r²SCAN run on monoclinic Sr2AgWO6 in C2/m, monoclinic finished: B/G = 3.05, longitudinal elastic wave velocity (v_l) = 4.87 km/s, S-wave velocity V_S = 2.32 km/s, average sound velocity = 2.61 km/s, Debye temperature (Θ_D) = 324 K, theoretical minimum κ_L = 0.92 W/m·K
r2SCAN shifted to the HSE06 gap run on triclinic AgPd(BF4)F2 in P1, triclinic finished: static refractive index n(0) = 1.67, ε_inf = 2.77, n at 589 nm = 1.74, long-wavelength birefringence = 0.220, birefringence at 589 nm = 0.301, Abbe coefficient = 8.4
r2SCAN+rVV10 run on monoclinic SnSe5 in C2/m, monoclinic finished: elastic constant C11 = 32.5 GPa, elastic constant C12 = 13.8 GPa, elastic constant C13 = 15.0 GPa, elastic constant C22 = 104 GPa, elastic constant C23 = 31.4 GPa, elastic constant C33 = 91.8 GPa
r2SCAN+U run on monoclinic LaNi2O4 in C2/c, monoclinic finished: ⟨q_Bader⟩(La) = 2.17 e, ⟨q_Bader⟩(Ni) = 1.29 e, ⟨q_Bader⟩(O) = -1.19 e
r²SCAN run on Ba3AlF9 in Pnma finished: elastic constant C11 = 87.3 GPa, elastic constant C12 = 40.2 GPa, elastic constant C13 = 38.9 GPa, elastic constant C22 = 81.1 GPa, elastic constant C23 = 36.2 GPa, elastic constant C33 = 95.4 GPa
r2SCAN+U run on CuRuO3 in Im-3 finished: optical absorption per unit volume of a small spherical particle in water between 400 and 700 nm = 14 μm²/μm³, optical absorption per unit volume of a small spherical particle in water between 700 and 1350 nm = 12 μm²/μm³
r²SCAN run on orthorhombic Ca2Au3In4Ge2 in Cmmm, orthorhombic finished: real part of the dielectric function at 633 nm = -3.4, ε″(633 nm) = 18
r2SCAN+rVV10 run on monoclinic Ba2C2At in C2/c, monoclinic finished: ħω_p = 2.26 eV, v_F,rms = 3.30 ×10⁵ m/s, product of electrical resistivity ρ and carrier mean free path λ = 34.2 ×10⁻¹⁶ Ω m², minimum plasma frequency = 1.29 eV, maximum Drude plasma frequency = 2.75 eV, resistivity–mean free path product along the best axis = 24.9 ×10⁻¹⁶ Ω m²